Simulation summary

Task: estimate the FDTD result for perovskite NaMoO3 (thickness: 50).
Answer: luminous transmittance T_lum 76.6 %, T_sol 39.5 % and selectivity ratio T_lum/T_sol 1.94